Calculated properties

Q: What does PBEsol give for CrNi₄Au₃ (space group I4/mmm, tetragonal)?
A: The D(E) averaged from about 0.2 eV below to about 0.2 eV above EF is 1.020 states/eV per atom, the spin polarisation of the electronic states near the Fermi level is 42.41 %, the maximum local spin moment is 2.499 μB, the MAE (positive for easy axis) is -0.008 meV/atom, the uniaxial magnetocrystalline anisotropy constant Ku (positive for easy axis) is -0.096 MJ/m³ and the atomic orbital magnetic moment (most magnetic element) is 0.039 μB.

Task: estimate the r2SCAN result for strontium mononitride (space group C2/m, monoclinic).
Answer: D(E) averaged from about 0.2 eV below to about 0.2 eV above EF 0.500 states/eV per atom

Task: estimate the r2SCAN result for BaPdPO₆ (space group P312, trigonal) (remark: doubtful: the average over energy may be far from the value at the Fermi level itself, and can even change the other way).
Answer: D(E) averaged from about 0.2 eV below to about 0.2 eV above EF 0.547 states/eV per atom

Q: What does BEEF-vdW give for Mn₄FePd₃ (space group Pmmm, orthorhombic)?
A: The D(E) averaged from about 0.2 eV below to about 0.2 eV above EF is 0.618 states/eV per atom, the spin polarisation of the electronic states near the Fermi level is 31.77 % and the maximum local spin moment is 3.880 μB.

Task: estimate the r2SCAN result for BaMgZn₂ (space group R3m, rhombohedral) (uniaxially strained by +2% along [0001]).
Answer: D(E) averaged from about 0.2 eV below to about 0.2 eV above EF 0.704 states/eV per atom, average Fermi velocity 4.215 10⁵ m/s, E(ε) − E(0) 1.622 meV/atom and uniaxial stress (+ tensile, − compressive) 0.881 GPa

Task: estimate the r2SCAN result for NbV₃ (space group P4/nmm, tetragonal) (in the HfV₃ lattice).
Answer: D(E) averaged from about 0.2 eV below to about 0.2 eV above EF 1.615 states/eV per atom

Task: estimate the LDA result for CaAgZnSi₂ (space group I4̄m2, tetragonal).
Answer: D(E) averaged from about 0.2 eV below to about 0.2 eV above EF 0.201 states/eV per atom

Task: estimate the r2SCAN+SOC result for CePt4In (space group F-43m) (-1% biaxial strain in the (001) plane) (remark: doubtful: the average over energy may be far from the value at the Fermi level itself, and can even change the other way).
Answer: D(E) averaged from about 0.2 eV below to about 0.2 eV above EF 0.813 states/eV per atom

Task: estimate the HSE06 result for La4PtZn2Pd (space group Pmm2) (on the lattice of La4PtNi2Pd).
Answer: D(E) averaged from about 0.2 eV below to about 0.2 eV above EF 0.801 states/eV per atom

Task: estimate the LDA result for B2 lead(II) telluride.
Answer: D(E) averaged from about 0.2 eV below to about 0.2 eV above EF 0.632 states/eV per atom and average Fermi velocity 6.095 10⁵ m/s

Task: estimate the HSE06 result for NaCl-type mercuric telluride (pressurized to 3 GPa).
Answer: D(E) averaged from about 0.2 eV below to about 0.2 eV above EF 0.447 states/eV per atom and average Fermi velocity 9.655 10⁵ m/s

Task: estimate the LDA result for CuTa₂Sb₃ (space group P4̄m2, tetragonal).
Answer: D(E) averaged from about 0.2 eV below to about 0.2 eV above EF 0.562 states/eV per atom